Calculations on a neutral C atom on Si's site in clean Si(001)-2×1 (2.36 nm² cell) with r²SCAN+rVV10 yield a mean C-host bond distance (C in the 6th atomic layer) of 2.01 angstrom and a mean length of the C atom's bonds to the host (in the ninth atomic layer) of 2.01 Å.